Task: estimate the r²SCAN result for the (101) face of LiSrAlN2 (space group P2_1/c).
Answer: surface formation energy 1.02 J/m^2

Q: What does r2SCANh give for a neutral vacant N site (Va(N)) in ThNH (space group R-3m)?
A: The change in net magnetic moment per vacancy is 1 μB.

Task: estimate the LDA result for the (001) face of V2Re (space group I4/mmm).
Answer: vacuum work function 4.19 eV

Task: estimate the r²SCAN result for the (001) face of polarite (PdBi).
Answer: surface formation energy 0.48 J/m^2

Q: What does r²SCAN give for Hf2TaNbC4 (space group P2/m)?
A: The compression modulus is 287 GPa.

Task: estimate the r2SCAN+rVV10 result for In6AlAs7 (space group R3).
Answer: volumetric mass density 5.40 g/cm³, formation energy ΔEcp relative to the most competing phases 2 meV/atom and energy of cohesion 3.32 eV per atom

Task: estimate the r2SCAN+rVV10 result for CsRb2As2Cl9 (space group P-3m1).
Answer: enthalpy of formation -1.57 eV per atom

Task: estimate the r²SCAN result for Zr24AsO47 (space group P1).
Answer: mean atomic volume 11.9 Å³ per atom